Simulation summary

RaPbF4 (space group No. 129); r²SCAN+rVV10; exfoliation energy: 21.0 meV Å⁻²
AcSCl (space group Pnma); r2SCAN meta-GGA; magnetization M: 0.00 μ_B/atom
iron(II,III) oxide (space group No. 74), double counting: following, kelvin: 600; PBEsol+DMFT at 600 K, paramagnetic; paramagnetic bandgap Eg calculated with DMFT: 3.7 eV; largest screened local moment along one axis from paramagnetic DMFT: 4.7 Bohr magnetons; largest DMFT instantaneous on-site magnetic moment (z component): 4.77 Bohr magnetons
Mg2MnH7 (space group No. 59); r2SCAN meta-GGA; magnetization M: 0.00 μ_B/atom
RaNiMn2O6 (space group No. 12); r2SCAN meta-GGA; formation energy per atom: -2.14 eV per atom
TaReCoGe (space group No. 216), no spin; r2SCAN meta-GGA; formation energy per atom: 0.02 eV per atom
Na2SrAs2 (space group No. 139); r2SCAN meta-GGA; formation energy per atom: -0.77 eV per atom
NaMnCl4 (space group No. 148), transition: Curie; r²SCAN+U fit to orders, mean field; MFA Curie temperature from a fit to different magnetic orderings: 121 K
Na2Mo5O4N5 (space group No. 123); DFT (PBE); theoretical density: 5.66 g/cm3; energy relative to the most stable decomposition products: 185 meV per atom; cohesive energy (E_coh): 5.46 eV per atom; N(EF): 0.39 per eV per atom
Fe2VO5 (space group No. 36); r²SCAN+U; spin polarisation of the current along its most favourable direction: 0.0 %; largest altermagnetic splitting between spin-up and spin-down bands: 0.00 eV; average AM spin splitting: 0.000 eV; energy by which the lowest altermagnetic ordering is favored over its best non-AM competitor: -58.5 meV per magnetic atom
Sr2LaCu6 (space group No. 191); r2SCAN meta-GGA; B0: 57 GPa
sodium oxide (space group No. 189); HSE06 hybrid DFT; calculated Eg (direct): 3.30 eV
Ti6Co8Ni8Si7 (space group No. 225); r2SCAN meta-GGA; magnetization M: 0.00 μ_B/atom
Fr2PdBr4 (space group No. 139); r2SCAN meta-GGA; formation energy per atom: -1.35 eV per atom
CePt4Al4 (space group No. 139), compare: elements; DFT (PBE); volume per atom (PBE): 17.38 Å³/atom; ΔEf (PBE): -1.008 eV per atom; PBE maximum on-site magnetic moment: 0.00 Bohr magnetons
Mg2SiS4 (space group No. 33), no spin; r²SCANh; calculated electronic band gap: 4.28 eV